| crystal | symmetry | case | theory | remark | result |
|---|---|---|---|---|---|
| ordered Al0.5In0.5P | P-4m2, No. 115 | - | CHGNet 0.3.0 (machine-learned potential) | - | Debye temperature derived from elastic moduli 178.3 K |
| Cu2AlSn | P-6m2, No. 187 | neutral v(Al), 32-atom cell | PBEsol | - | mean outward displacement of first-shell atoms from the defect site 0.062 Å; largest displacement of a host atom 0.126 Å |
| MnZn4Se5 | R3m | (11-20) surface, 8.2 Å film | AM05 | - | total magnetic moment per atom 0.50 μB/atom |
| BiSbS3 | Cm | sheet, 2 layers | PBE+D3(BJ) | - | calculated direct band gap 0.802 eV |
| ordered W0.5Mo0.5Ge0.5Si1.5 | Amm2, No. 38 | (010) surface, 9.2 Å film | PBE | - | mean NN distance 2.548 Å; film thickness measured between the outermost atomic centers 7.419 Å; shortest interatomic distance d_min 2.513 Å |
| ordered Cs0.5K0.5Ba2AsBr2 | Imm2, No. 44 | - | PBE | doubtful | harmonic mean of the directional hole effective masses 2.040 m0 |
| ZrSi2 | - | (110)-oriented slab, about 7 Å thick, with Ta for the outermost Zr | revPBE | - | density of states N(E) averaged over approximately EF ± 0.2 eV 0.560 states/eV per atom |
| Ni2In3 | P-3m1 | neutral In vacancy (11-fold site), 30-atom cell | LDA | - | density of states N(E) averaged over approximately EF ± 0.4 eV 0.400 states/eV per atom |
| Sn3S2Se4 | C2/m, No. 12 | 2D sheet, 2 layers | HSE06@PBE | - | conduction band minimum below the vacuum level 5.05 eV |
| zinc-blende BeS | F-43m | As substituting for S, 6.25% As | mBJ | - | highest spin moment of any atom 0.306 μ_B |
| LiNbO3-type MnTiO3 | - | neutral v(Mn), 40-atom cell | r2SCAN | - | net μ_spin per cell 3 μ_B; highest spin moment of any atom 4.434 μ_B |
| monoclinic GaAlO3 | C2/m | (110) surface, 11.6 Å film | HSE06@PBE | - | conduction band minimum below the vacuum level 3.52 eV |